Task: estimate the r2SCAN with HSE06's shift result for amorphous C₂₇H₃₂Si₄₁ (density 2.045 g/cm³) (remark: a learned potential made the glass; this method failed a lab check: refractive index).
Answer: real part of the refractive index at 633 nm 2.466

Q: What does r2SCAN with HSE06's shift give for amorphous B78H12Si10 at 2.146 g/cm³ (remark: a learned potential made the glass; this method failed a lab check: refractive index)?
A: The real part of the refractive index at 633 nm is 3.049.

Q: What does r2SCAN with HSE06's shift give for amorphous Si₀.₇₅H₀.₂₅ (density 1.947 g/cm³) (remark: a learned potential made the glass; this method failed a lab check: refractive index)?
A: The real part of the refractive index at 633 nm is 3.499.

Q: What does r2SCAN with HSE06's shift give for amorphous ZnO–Ga₂O₃ (82.4 mol% ZnO, 17.6 mol% Ga₂O₃) (remark: a learned potential made the glass)?
A: The real part of the refractive index at 633 nm is 1.987.

Task: estimate the r2SCAN with HSE06's shift result for amorphous ZnO-In₂O₃ (molar ratio 87:13) (remark: a learned potential made the glass).
Answer: real part of the refractive index at 633 nm 2.152

Task: estimate the r2SCAN with HSE06's shift result for amorphous H₂₉N₂₂Si₄₉ (density 2.211 g/cm³) (remark: a learned potential made the glass; this method failed a lab check: refractive index).
Answer: real part of the refractive index at 633 nm 2.784

Task: estimate the r2SCAN with HSE06's shift result for amorphous C₂₈H₄₀Si₃₂ (density 1.766 g/cm³) (remark: a learned potential made the glass; this method failed a lab check: refractive index).
Answer: real part of the refractive index at 633 nm 1.985

Q: What does r2SCAN with HSE06's shift give for amorphous C₅₁H₂₈Si₂₁ (density 2.037 g/cm³) (remark: a learned potential made the glass; this method failed a lab check: refractive index)?
A: The real part of the refractive index at 633 nm is 2.809.